DFT results

With r2SCAN meta-GGA, we obtain for Fe2Ni3Pt2 (space group C2/m) a G of 69.9 GPa, a Young's modulus (Y) of 189 GPa, a ν of 0.35, a theoretical density of 12.9 g/cm3, a bulk modulus (K) of 211 GPa and a universal anisotropy of 1.2.
With r2SCAN meta-GGA, we obtain for Mg2Pt9Bi (space group P4/mmm) a G of 66.6 GPa, a Young's modulus (Y) of 180 GPa, a ν of 0.35, a theoretical density of 17.5 g/cm3, a bulk modulus (K) of 199 GPa and a universal anisotropy of 0.21.
Calculations on Sc5Ni4Rh (space group P4/mmm) with r2SCAN meta-GGA yield a G of 52.3 GPa, a Young's modulus (Y) of 137 GPa, a ν of 0.31, a theoretical density of 5.92 g/cm3, a bulk modulus (K) of 123 GPa and a universal anisotropy of 0.00.
Calculations on BaCaAu4In2 (space group R-3m) with r2SCAN meta-GGA yield a G of 19.6 GPa, a Young's modulus (Y) of 52.1 GPa, a ν of 0.33, a theoretical density of 9.92 g/cm3, a bulk modulus (K) of 42.8 GPa and a universal anisotropy of 1.2.
With r2SCAN meta-GGA, we obtain for CaRh2As2 (space group P4/nmm) a G of 34.5 GPa, a Young's modulus (Y) of 95.0 GPa, a ν of 0.38, a theoretical density of 7.34 g/cm3, a bulk modulus (K) of 127 GPa and a universal anisotropy of 0.35.
With r2SCAN meta-GGA, we obtain for Ca6AgIn5 (space group P2/m) a G of 21.5 GPa, a Young's modulus (Y) of 54.3 GPa, a ν of 0.26, a theoretical density of 4.60 g/cm3, a bulk modulus (K) of 38.4 GPa and a universal anisotropy of 2.7.
Calculations on BaCaGa3 (space group Cmcm) with r2SCAN meta-GGA yield a G of 25.9 GPa, a Young's modulus (Y) of 64.2 GPa, a ν of 0.24, a theoretical density of 4.57 g/cm3, a bulk modulus (K) of 40.6 GPa and a universal anisotropy of 0.06.
Calculations on LaMgInSn (space group Pmmm) with r2SCAN meta-GGA yield a G of 32.3 GPa, a Young's modulus (Y) of 80.4 GPa, a ν of 0.24, a theoretical density of 6.13 g/cm3, a bulk modulus (K) of 51.7 GPa and a universal anisotropy of 0.11.
With r2SCAN meta-GGA, we obtain for Ag2Ga2Bi (space group I4/mmm) a G of 14.6 GPa, a Young's modulus (Y) of 40.9 GPa, a ν of 0.40, a theoretical density of 9.08 g/cm3, a bulk modulus (K) of 70.5 GPa and a universal anisotropy of 3.2.
Calculations on BaPt2Si2 (space group C2/c) with r2SCAN meta-GGA yield a G of 40.3 GPa, a Young's modulus (Y) of 108 GPa, a ν of 0.34, a theoretical density of 9.00 g/cm3, a bulk modulus (K) of 110 GPa and a universal anisotropy of 0.82.
With r2SCAN+rVV10, we obtain for MnNbS4 (space group P2/m) a G of 19.2 GPa, a Young's modulus (Y) of 48.6 GPa, a ν of 0.27, a theoretical density of 3.85 g/cm3, a bulk modulus (K) of 30.6 GPa and a universal anisotropy of 6.6.
Calculations on Ga2GeBi (space group I-42d) with r2SCAN+rVV10 yield a G of 9.5 GPa, a Young's modulus (Y) of 26.8 GPa, a ν of 0.42, a theoretical density of 6.53 g/cm3, a bulk modulus (K) of 53.0 GPa and a universal anisotropy of 2.0.